Calculated properties

1. dissociation of adsorbed HCOOH into adsorbed COOH and H on O-precovered Mo(110) (10.7 O atoms per nm²), in-plane cell area 1.12 nm²: harmonic transition-state theory on r²SCAN+rVV10//rev-vdW-DF2 (remark: the same calculation in rev-vdW-DF2 missed its lab check on clean surfaces' barriers; the layer has a lower arrangement that the search missed; the barrier may be far too high, as the path may not begin at the reactant's lowest pose; counts from the reactant's rearranged layer; the top may be too high, as its layer is in a higher form than the reactant's; any barrier to entering the layer is left out) log10 of the reactive sticking coefficient at 300 °C, neglecting site blocking by the layer 0.0
2. the reaction Ru(chd)(CO)3* → Ru(chd)(CO)2* + CO* on Ru(0001) precovered with 10.1 H per nm², 1.59 nm² cell, chd: 1,3-cyclohexadiene: harmonic transition-state theory on optB88-vdW//rev-vdW-DF2 (remark: the same calculation in rev-vdW-DF2 missed its lab check on clean surfaces' barriers; the search may have missed a lower arrangement of the layer; no saddle was found on the path; may be too fast, as any rise to the separated fragments isn't counted) log10 of the reactive sticking coefficient at 300 °C, neglecting site blocking by the layer 0.0